compound	symmetry	functional	cell volume per atom [Å^3/atom]
Cu₂V	Cmcm, orthorhombic	DFT-PBEsol	12.0
SbSeTe	C2/m, monoclinic	PET-OMAD-S (machine-learned potential)	28.3
AlGaN2	P3m1	PET-OMAD-S+D3(BJ) (machine-learned potential)	10.7
AgZnGa	P3m1	DFT-PBEsol	15.9